| Crystal | Case | Theory | Remark | Result |
|---|---|---|---|---|
| O-Mo(CO)3(cht·H)*-decorated amorphous TiO2 (4.1 OH per nm²), made by O-H* + Mo(cht)(CO)3 → O-Mo(CO)3(cht·H)* | reaction Mo(CO)3(cht·H)* + H2 → MoH(CO)3(cht·H)* + H* (with that H on an atom that held the fragment), 1.46 nm² supercell, gas pressure 10 Pa | transition-state theory on optB88-vdW//r2SCAN+rVV10 | not checked against measurements; a higher saddle may lie on the way; one patch of a glass that a learned potential made; the product can fall back, so it assumes a further step that takes 1 s; with estimated vibrations | log10 of the site-normalized net reaction rate in s⁻¹ at 150 °C, with competing channels neglected -9.3; log10 of the site-normalized net reaction rate in s⁻¹ at 250 °C, with competing channels neglected -8.7; log10 of the site-normalized net reaction rate in s⁻¹ at 350 °C, with competing channels neglected -8.3; log10 of the site-normalized net reaction rate in s⁻¹ at 450 °C, with competing channels neglected -8.0 |
| amorphous HfO2 with 6.7 OH per nm² | reaction Hf(NEtMe)4 → HfC12H32N4(H)* (in which the surface's O-H bond parts, with what it took from the surface in brackets; Hf(NEtMe)4 = tetrakis(ethylmethylamido)hafnium) at a full inhibitor layer of bis(dimethylamino)dimethylsilane (bound by SiMe2(NMe2)2 + H* → SiC4H12N* + C2H7N; 1.7 per nm²), 1.19 nm² cell, gas at 10 Pa | transition-state theory on r2SCAN+rVV10 | not checked against measurements; a product has no bond to the surface, and might desorb; one patch of a glass that a learned potential made; with estimated vibrations | base-10 logarithm of the reverse rate coefficient in s⁻¹ at 250 °C 11.8 |
| Rh (111), bare | tetrakis(dimethylamido)hafnium adsorbed on a full inhibitor layer of aniline (bound by aniline → C6H6N* + ½ H2; 3.0 per nm²), less one molecule per cell,, 0.99 nm² supercell, gas pressure 10 Pa | transition-state theory on r2SCAN+rVV10 | not checked against measurements; r2SCAN+rVV10's magnetism here may be an artefact; with estimated vibrations | log10 of the equilibrium fractional coverage by the intact molecule at 250 °C, ignoring reactions -5.1 |
| bare TiN(100) | reaction MoO2(acac)2 → C10H13MoO6* + H* (by C-H scission, with the H going to the surface's N; MoO2(acac)2 = bis(acetylacetonato)dioxomolybdenum), 1.78 nm² cell | RPBE//r2SCAN+rVV10 | not checked against measurements | adsorbed-product state energy with respect to the isolated reactants -0.72 eV |
| W (110), bare | tetrakis(dimethylamido)hafnium adsorbed on a full inhibitor layer of aniline (bound by aniline → C6H6N* + ½ H2; 2.7 per nm²), 1.48 nm² supercell, gas pressure 10 Pa | transition-state theory on r2SCAN+rVV10 | not checked against measurements; with estimated vibrations | log10 of the equilibrium fractional coverage by the intact molecule at 250 °C, ignoring reactions -6.7 |
| amorphous SiO2 with 4.1 OH/nm² | reaction Co(CO)3(NO) → Co(CO)2(NO)* + CO at a full inhibitor layer of (dimethylamino)trimethylsilane (bound by SiMe3(NMe2) + H* → SiC3H9* + C2H7N; 2.8 per nm²), 1.45 nm² supercell, gas pressure 10 Pa | transition-state theory on optB88-vdW//r2SCAN+rVV10 | not checked against measurements; one patch of a glass that a learned potential made; the slab has a lower form; with estimated vibrations | log10 of the site-normalized net reaction rate in s⁻¹ at 150 °C, with competing channels neglected -10.6; log10 of the site-normalized net reaction rate in s⁻¹ at 250 °C, with competing channels neglected -8.5; log10 of the site-normalized net reaction rate in s⁻¹ at 350 °C, with competing channels neglected -7.0 |
| Cu (111), bare | reaction Ru(EtCp)2 → C14H17Ru* + H* (by C-H scission; Ru(EtCp)2 = bis(ethylcyclopentadienyl)ruthenium) at a full inhibitor layer of 1-hexene (bound by BuCHCH2 → C6H11* + ½ H2; 2.7 per nm²), simulation cell cross-section 1.48 nm² | r2SCAN+rVV10 | an unconfirmed saddle | net Bader charge of the reacting Cu atom at the TS 0.17 e; net Bader charge of the reacting C atom at the TS -0.18 e; net Bader charge of the reacting H atom at the TS -0.13 e |
| bare Pnma-NiSi(010) (b < a, c) | reaction MoO2Cl2 → MoOCl2* + O* at a full inhibitor layer of butanethiol (bound by BuSH → C4H9S* + H*; 4.4 per nm²), less one molecule per cell,, 1.13 nm² supercell, gas pressure 10 Pa | transition-state theory on r2SCAN+rVV10 | not checked against measurements; from a constrained structure, not a true saddle; the rate leaves out the wait in a deeper state, so may be far too fast; the reference layer relaxed to a lower form; the slab has a lower form; the top may be a constrained point on the way into the layer; with estimated vibrations | log10 of the site-normalized net reaction rate in s⁻¹ at 250 °C, with competing channels neglected 2.0; log10 of the site-normalized net reaction rate in s⁻¹ at 400 °C, with competing channels neglected 1.5; log10 of the site-normalized net reaction rate in s⁻¹ at 550 °C, with competing channels neglected 1.0 |